We ran HSE12s on a (10-10) film of Ca2Pd4InSn (about 8 Å thick, with Sr for the outermost Ca) and found that its computed band gap is 0.00 eV. When the (100) surface of Sc2Pd2Sn (P4/mbm) (7.5 Å film) is calculated with DFT-HSE06 (remark: doubtful: it includes the strain energy of another functional's geometry), the surface energy is 1.41 J/m². When Hg2SnGeAsP3 (P1) is calculated with DFT-r2SCAN, the energy of mixing from Hg2SnGeAs4 and Hg2SnGeP4 in the I-4 structure is 2.888 meV/atom. When LiO2 (001) (Pa-3) (7.2-Å-thick slab) is calculated with HISS, the density of states within about 0.2 eV of the Fermi level is 0.590 states/eV per atom. When Sc8Ge3BiTe4 (R-3m) is calculated with r2SCAN+SOC, the density of states within about 0.4 eV of the Fermi level is 0.258 states/eV per atom. We ran PET-OMat-S (machine-learned potential) on ZrTiNbSb (I4/mmm) and found that its energy of formation is -0.33 eV per atom. When LaAuZn2Ge (I4mm) is calculated with AM05 (remark: doubtful: it includes the strain energy of another functional's geometry), the energy of formation is -0.53 eV per atom. When O substituting for C (O_C) (site 2 of 4) in Si3C2Sn (P3m1) (substitution level 1/12) is calculated with DFT-r2SCAN, the lattice constant a is 3.489 Å, the lattice constant c is 17.34 Å, the mean distance from the doped site to its 4 nearest neighbours is 2.254 Å and the change in volume per atom is 0.479 %. When WCo (11-20) (R-3m) (6.7-Å-thick slab) is calculated with optB88-vdW, the work function is 3.90 eV. When a neutral Si vacancy (site 1 of 5) in MoSi5C6 (P3m1) (48-atom cell, from the pure elements) is calculated with PET-MAD-S 1.6 (machine-learned potential), the defect formation energy is 7.37 eV. When Ca2Pd2Ga (100) (C2/c) (4.8-Å-thick slab) is calculated with DFT-HSE06, the work function is 2.90 eV. When a neutral vacant Te site (Vac_Te) (site 1 of 4) in TiPt3Te8 (P-3m1) (36-atom cell, chemical potentials of the pure elements) is calculated with r2SCAN+D3(BJ) (remark: doubtful), the defect formation energy is 1.71 eV. When Pd substituting for Cu (Pd_Cu) (site 2 of 2) in Cu2ZnSnS4 (I-4) (substitution level 1/8) is calculated with DFT-r2SCAN, the lattice constant a is 5.421 Å, the lattice constant c is 10.89 Å, the mean distance from the doped site to its 4 nearest neighbours is 2.393 Å and the change in volume per atom is 0.868 %. When the (010) surface of VMo (Pmmn) (13.0 Å film) is calculated with DFT (LDA), the density of states within about 0.2 eV of the Fermi level is 1.001 states/eV per atom. When K5CuBi2 (R-3m) is calculated with PET-OMat-S (machine-learned potential), the energy of formation is -0.29 eV per atom. We ran r2SCAN+rVV10 on Mn substituting for V in Sc2VAlO6 (R3) (1 in 4) and found that its net spin moment of the cell is 10 μB and its largest spin moment on one atom is 4.002 μB. We ran HSE12 on AgCl (100) (P4_2/mnm) (10.6-Å-thick slab) and found that its ionization potential is 7.28 eV. In the lab, AgCl (Fm-3m) shows an ionisation energy of 6 eV (photoemission threshold). When TiRh2Sn (Immm) is calculated with DFT-HSE06, the volume is 15.3 Å³ per atom. When La3Pd6Zn2Al (P-3m1) is calculated with PET-OMAD-S (machine-learned potential), the elastic constant C11 is 118.6 GPa, the elastic constant C12 is 71.69 GPa, the elastic constant C13 is 43.25 GPa, the elastic constant C33 is 83.52 GPa and the elastic constant C44 is -2.39 GPa. When AgCu2Al2In2 (Amm2) is calculated with DFT-HSE06, the computed band gap is 0.00 eV. We ran r2SCAN+rVV10 on Pd4Au3In2 (100) (C2/m) (8.3-Å-thick slab) (remark: doubtful: it includes the strain energy of another functional's geometry) and found that its surface energy is 1.58 J/m². When Zr2NiCu (P21/m) is calculated with DFT-PBEsol, the lowest optical phonon at the zone centre (negative if imaginary) is 64.40 cm⁻¹. We ran DFT-PBEsol on the (010) surface of Pt2Cu13 (P-1) (10.7 Å film) and found that its density of states within about 0.2 eV of the Fermi level is 0.389 states/eV per atom. We ran HSE06+D3(BJ) on In8Se7S (P3m1) and found that its computed widest gap near the Fermi level is 1.179 eV and its computed gap between filled and empty levels is 1.179 eV. When Co3Pt2Ni4 (110) (C2/m) (9.7-Å-thick slab) is calculated with DFT-PBEsol, the mean distance to the nearest neighbour is 2.446 Å, the distance between the film's outermost nuclei is 8.545 Å and the shortest distance between two atoms is 2.394 Å. When Lu substituting for Sr (Lu_Sr) in SrPdBi2O6 (R3) (substitution level 1/4) is calculated with MVS, the net spin moment of the cell is 1.001 μB and the largest spin moment on one atom is 0.262 μB. We ran r2SCAN+SOC on a neutral vacant Pt site (Vac_Pt) (site 2 of 4) in Ta2Pt9In (P4/mmm) (supercell of 24 atoms) and found that its density of states within about 0.4 eV of the Fermi level is 0.506 states/eV per atom. We ran SOGGA on WCo2Al (P4/mmm) and found that its computed band gap is 0.00 eV. When PtNb2S4Se2 (C2/m) is calculated with rVV10, the volume is 20.9 Å³ per atom. When AuSb (010) (Pnma) (7.6-Å-thick slab) is calculated with DFT-PBEsol, the density of states within about 0.4 eV of the Fermi level is 0.431 states/eV per atom. We ran DFT-PBEsol on Ca3HfZr2N6 (100) (C2/m) (21.1-Å-thick slab) and found that its computed band gap is 0.36 eV. When Bi substituting for Sb (next to 1 Co, 1 Rh and 2 Sb) in RhCo3Sb12 (R-3) (1 in 24) is calculated with LC-ωPBE, the computed widest gap near the Fermi level is 3.998 eV and the computed gap between filled and empty levels is 3.998 eV.